Computed values

With PBE0@PBE, we obtain for HfZrS4 [P2/m] a calculated smallest direct gap of 2.507 eV.